{"compound": "GeSiO4", "space_group": "Cmmm", "system": "on the lattice of SnSiO4", "method": "r2SCAN", "calculated smallest direct gap [eV]": 1.747}
{"compound": "vacancy-ordered double perovskite Br₆PtRb₂", "system": "on the lattice of K2PtBr6", "method": "GLLB-SC", "calculated smallest direct gap [eV]": 2.220}
{"compound": "rhombohedral Bi2Se3", "space_group": "R-3m", "experiment": "band gap 0.27 eV (tetradymite, 298 K)", "method": "HSE06@PBE", "calculated smallest direct gap [eV]": 0.516}
{"compound": "Ge₂S₃Se", "system": "sheet", "method": "PBEsol", "remark": "doubtful: the gap is so narrow that the bands may be crossed or inverted", "calculated smallest direct gap [eV]": 0.249}
{"compound": "rhombohedral O₁₃Zr₈", "space_group": "R3̄", "method": "HSEsol", "calculated smallest direct gap [eV]": 1.224}
{"compound": "orthorhombic O₈SnTi₂Zr", "space_group": "Pmm2", "system": "at 9 GPa", "method": "PBE", "calculated smallest direct gap [eV]": 2.428}
{"compound": "ZnSiN2", "space_group": "R3m", "system": "+1.2% biaxial strain in the (0001) plane", "method": "PBE0@PBE", "calculated smallest direct gap [eV]": 2.782}
{"compound": "monoclinic MgO₃Si", "space_group": "C2/m", "experiment": "MgO3Si (enstatite, Pbca): band gap 8.8 eV (300 K, normal-incidence specular reflectance)", "method": "r2SCAN", "calculated smallest direct gap [eV]": 5.484}
{"compound": "monoclinic AlGaSe₃", "space_group": "C2/m", "system": "at 1 GPa", "method": "PBE", "calculated smallest direct gap [eV]": 0.226}
{"compound": "Se₂Ti", "system": "sheet, on the lattice of SnSe2", "method": "AM05", "calculated smallest direct gap [eV]": 0.331}
{"compound": "hexagonal AgK₅Te₃", "space_group": "P6̄2m", "system": "at 1 GPa", "method": "WC", "calculated smallest direct gap [eV]": 1.097}
{"compound": "rhombohedral Al₂PSb", "space_group": "R3m", "system": "+3.6% shear strain between [1-100] and [11-20]", "method": "LDA", "remark": "doubtful: the gap is so narrow that the bands may be crossed or inverted", "calculated smallest direct gap [eV]": 0.064}
{"compound": "monoclinic S₃SeZn₄", "space_group": "Pm", "system": "+1.5% uniaxial strain along [001], other dimensions held", "method": "r2SCAN", "calculated smallest direct gap [eV]": 2.303}
{"compound": "GaAlB2N4", "space_group": "P-6m2", "system": "at 4 GPa", "method": "LDA", "calculated smallest direct gap [eV]": 2.920}
{"compound": "trigonal InN₃Sc₂", "space_group": "P3̄m1", "method": "GW (G0W0 from PBE)", "calculated smallest direct gap [eV]": 3.145}
{"compound": "tetragonal LuO₄Ta", "space_group": "P4̄m2", "method": "PBEsol", "calculated smallest direct gap [eV]": 2.698}
{"compound": "trigonal Ca₂F₆Pb", "space_group": "P3̄m1", "method": "HSE06@PBE", "calculated smallest direct gap [eV]": 6.311}
{"compound": "trigonal O₈Si₃Sn", "space_group": "P3", "system": "+3% biaxial strain in the (0001) plane", "method": "PBEsol", "calculated smallest direct gap [eV]": 3.341}
{"compound": "diamond (C)", "experiment": "smallest direct gap 7.3 eV (diamond)", "method": "HSE06", "calculated smallest direct gap [eV]": 7.006}
{"compound": "monoclinic BrClN₂Th₂", "space_group": "P2₁/m", "method": "PBE0", "calculated smallest direct gap [eV]": 4.655}
{"compound": "rhombohedral Ge₃N₈Si₃", "space_group": "R3", "system": "-1.6% biaxial strain in the (10-10) plane", "method": "PBE0@PBE", "calculated smallest direct gap [eV]": 5.561}
{"compound": "cristobalite-type BPO4", "space_group": "I-4", "system": "+1.6% biaxial strain in the (001) plane, other dimensions held", "method": "mBJ", "calculated smallest direct gap [eV]": 10.20}
{"compound": "trigonal AlAs₂Ga", "space_group": "P3m1", "system": "at 0.5 GPa", "method": "PBE0@PBE", "calculated smallest direct gap [eV]": 2.248}
{"compound": "wurtzite ClCu", "experiment": "ClCu (F-43m): band gap 3.3 eV (at the zone centre)", "method": "GFN1-xTB (tight binding)", "calculated smallest direct gap [eV]": 1.786}
{"compound": "tetragonal Ge₅N₈Si", "space_group": "I4̄", "method": "LDA", "calculated smallest direct gap [eV]": 2.448}
{"compound": "trigonal C₂Si", "space_group": "P3m1", "method": "HSE06@PBE", "calculated smallest direct gap [eV]": 4.224}
{"compound": "trigonal Ag₄BrCl₅In₂", "space_group": "P3m1", "system": "+2% biaxial strain in the (10-10) plane", "method": "GLLB-SC", "calculated smallest direct gap [eV]": 3.328}
{"compound": "cubic O₂Sn", "space_group": "Pa3̄", "experiment": "O2Sn (rutile, P42/mnm): band gap 3.7 eV", "method": "PBE", "calculated smallest direct gap [eV]": 0.752}
{"compound": "hexagonal IK", "space_group": "P6₃/mmc", "system": "at 3 GPa", "experiment": "IK (rocksalt, Fm-3m) at ambient pressure: band gap 6.3 eV (80 K, direct, Γ15(3/2)-Γ1 interband threshold, optical absorption)", "method": "WC", "calculated smallest direct gap [eV]": 3.996}
{"compound": "MgCdTe2", "space_group": "P3m1", "system": "+3% shear strain between [1-100] and [0001]", "method": "HSE06@PBE", "calculated smallest direct gap [eV]": 1.930}
{"compound": "cubic Si₅Sn₃", "space_group": "P4̄3m", "system": "-1.2% uniaxial strain along [111]", "method": "PBEsol", "calculated smallest direct gap [eV]": 0.425}
{"compound": "MgBr2", "space_group": "Cmcm", "system": "on the lattice of MgCl2", "experiment": "unstrained MgBr2 (P-3m1): band gap 8.2 eV", "method": "HSE06@PBE", "calculated smallest direct gap [eV]": 4.623}